methylated amorphous SiO2 (a model of SiOCH), with 2.8 Si-CH3 and 1.4 OH per nm², bis(ethylcyclopentadienyl)ruthenium adsorbed on a full inhibitor layer of butyltrihydroxysilane (bound by Si(nBu)(OH)3 → SiC4H11O3* + H*; 2.8 per nm²), 1.45 nm² cell by optB88-vdW//r2SCAN+rVV10 (remark: not checked against measurements; one patch of a glass that a learned potential made; the slab may have a lower form) -> adsorption energy of the intact molecule, negative when bound -1.09 eV